First-principles data

compound & space group & theory & electronic DOS in a window of about ±0.4 eV centered on the Fermi energy [states/eV per atom] \\
\hline
ZrNbC2 & R-3m & PBEsol & 0.306 \\
In2SbBi & P4mm & LAK & 0.258 \\
B1 lanthanum antimonide & - & PBEsol & 0.196 \\
tantalum disilicide & P3112 & PBE & 0.306 \\